Computed values

| Crystal | Symmetry | Functional | Absolute value of eQV_zz/h at the copper nucleus [MHz] | Highest nuclear quadrupole resonance frequency of copper [MHz] | Se-site Vzz [×10²¹ V/m²] | Electric field gradient asymmetry η at the selenium nucleus |
|---|---|---|---|---|---|---|
| CuHgRbSe2 | P2/c, monoclinic | r²SCAN+rVV10 | 47.7 | 24.5 | 17.1 | 0.44 |